Computed values

## BaAu2GeSe2S2 (space group C2)
r2SCAN+rVV10 results
nearest neighbours (Ge–S): 2.25 Å
nearest neighbours (Au–S): 2.32 Å
nearest neighbours (Ge–Se): 2.37 Å
nearest neighbours (Ba–S): 3.30 Å

## Sr2Ag4Sn3Bi (space group P-4m2)
r2SCAN results
nearest neighbours (Ag–Sn): 2.69 Å
nearest neighbours (Ag–Bi): 2.91 Å
nearest neighbours (Sr–Sn): 3.59 Å

## FeNiRh2 (space group P4/mmm)
r2SCAN results
nearest neighbours (Fe–Rh): 2.60 Å
nearest neighbours (Ni–Rh): 2.60 Å

## C16H14OS (space group Pc)
r2SCAN+rVV10 results
nearest neighbours (C–H): 1.08 Å
nearest neighbours (C–C): 1.36 Å
nearest neighbours (C–O): 1.36 Å
nearest neighbours (C–S): 1.73 Å

## K2LiAsO4 (space group C2/m)
r2SCAN results
nearest neighbours (As–O): 1.69 Å
nearest neighbours (Li–O): 1.92 Å
nearest neighbours (K–O): 2.64 Å

## AgSbF4 (space group I4_1md)
r2SCAN results
nearest neighbours (Sb–F): 1.97 Å
nearest neighbours (Ag–F): 2.39 Å

## La6InBi (space group P4/mmm)
r2SCAN results
nearest neighbours (La–In): 3.58 Å
nearest neighbours (La–La): 3.58 Å
nearest neighbours (La–Bi): 3.60 Å

## CuScSe2 (space group P2_1/c)
r2SCAN results
nearest neighbours (Cu–Se): 2.42 Å
nearest neighbours (Sc–Se): 2.68 Å